First-principles data

formula, space group, case, method, remark, result
FeClI, -, sheet, PBE, -, mean density of states in a window of roughly ±0.2 eV centred on E_F 0.851 states/eV per atom; spin polarization near the Fermi level -93.20 %; maximum site-projected spin moment 3.330 Bohr magnetons
rhombohedral Mo2WV2C5, R-3m, cell parameters taken from V2WNb2C5, WC, -, mean density of states in a window of roughly ±0.2 eV centred on E_F 0.503 states/eV per atom
tetragonal ZnPbSTe, P4/mmm, under an applied pressure of 0.5 GPa, SCAN, -, mean density of states in a window of roughly ±0.2 eV centred on E_F 0.309 states/eV per atom; mean Fermi speed 5.704 10⁵ m/s
Au2PTe3I2, Pm, -, PBE, -, mean density of states in a window of roughly ±0.2 eV centred on E_F 0.338 states/eV per atom
orthorhombic ordered Ta0.5Nb0.5C, Imm2, -, RPBE, -, mean density of states in a window of roughly ±0.2 eV centred on E_F 0.857 states/eV per atom; mean Fermi speed 3.068 10⁵ m/s
CdSnS3, R32, -, PBEsol, "doubtful: the k-mesh, or the interpolation on it, may be too coarse", mean density of states in a window of roughly ±0.2 eV centred on E_F 0.017 states/eV per atom
orthorhombic AlPtCoTi, Pmmm, biaxially strained by -1.6% in the (001) plane, PBEsol, -, mean density of states in a window of roughly ±0.2 eV centred on E_F 0.764 states/eV per atom; mean Fermi speed 3.140 10⁵ m/s; spin polarization near the Fermi level 21.72 %; maximum site-projected spin moment 0.814 Bohr magnetons
trigonal Pt3SSe3Te2, P3m1, biaxially strained by +1% in the (0001) plane, PBE, doubtful, mean density of states in a window of roughly ±0.2 eV centred on E_F 0.292 states/eV per atom
Hg2O, Pn-3m, on the lattice of Ag2O, r2SCAN, -, mean density of states in a window of roughly ±0.2 eV centred on E_F 0.359 states/eV per atom
monoclinic ordered W0.5Mo0.5Si2, C2/m, -, PBE, -, mean density of states in a window of roughly ±0.2 eV centred on E_F 0.082 states/eV per atom
Hf3S2Se2Te2, -, "sheet, +1% biaxial strain in its plane", PBEsol, doubtful, mean density of states in a window of roughly ±0.2 eV centred on E_F 0.137 states/eV per atom
orthorhombic W2VN3, Amm2, "[010], [100] shear strain component = +6.75%", r2SCAN, -, mean density of states in a window of roughly ±0.2 eV centred on E_F 0.496 states/eV per atom; E_strain 24.13 meV atom⁻¹; shear stress τ 11.57 GPa
Zr2CSn MAX phase, -, biaxially strained by +0.75% in the (0001) plane, SCAN, -, mean density of states in a window of roughly ±0.2 eV centred on E_F 0.368 states/eV per atom
trigonal ReSSe, P-3m1, biaxially strained by +1% in the (0001) plane, PBE+D3(BJ), -, mean density of states in a window of roughly ±0.2 eV centred on E_F 0.665 states/eV per atom; average in-plane stress (σ_xx + σ_yy)/2 (tensile > 0) 1.064 GPa
TiMoS2Se2, P3m1, -, PBEsol, doubtful, mean density of states in a window of roughly ±0.2 eV centred on E_F 0.227 states/eV per atom
hexagonal MoSiC2, P63mc, biaxially strained by +2% in the (0001) plane, r2SCAN, doubtful, mean density of states in a window of roughly ±0.2 eV centred on E_F 0.307 states/eV per atom